Computed values

α-cristobalite SiO2(101) slab with 4.9 single Si–OH groups per square nanometer of surface, reaction Sn-O-H* + SiH(NMe2)3 → Sn-O-SiH(NMe2)2* + HNMe2 (next cycle's ligand exchange; following O-H* + SnCl4 → O-SnCl3* + HCl and then O-SnCl3* + H2O → O-SnCl2(OH)* + HCl and then O-SnCl2(OH)* + H2O → O-SnCl(OH)2* + HCl and then O-SnCl(OH)2* + H2O → O-Sn(OH)3* + HCl; the grafted Sn is bonded to one O and one OH of the surface), A_cell = 1.63 nm² by r²SCAN+rVV10 (remark: the starting surface has a lower form; so low a frequency is only rough) => lower bound for the imaginary frequency ν‡ at the saddle point 105 cm⁻¹